Simulation summary

PBEsol gives a neutral Hg-on-Cd antisite in CdHgSSe [R3m] (28-atom cell) an average outward movement of the atoms coordinating the defect site of 0.018 angstrom and a maximum atomic displacement in the host lattice of 0.019 angstrom. In experiments on WSi2 (I4/mmm), the work function is 4.7 eV (approximate mid-value of reported values). PBE predicts that a (110) slab of tetragonal tungsten disilicide [I4/mmm, #139] (11.3 Å thick film) has an E_vac − EF of 4.4 eV. RPBE predicts that ordered Zr₀.₂₅Hf₀.₂₅Ti₀.₅N [C2/m, #12] (remark: doubtful: it includes the strain energy of another functional's geometry) has an enthalpy of formation of -1.5 eV/atom. Experimentally, bulk CdI2 (hexagonal) has a band gap of 3.47 eV. r2SCAN+D4 gives a 2D sheet of 6H-cadmium(II) iodide [P3m1, #156] (2 monolayers) a calculated VBM–CBM gap of 2.8 eV.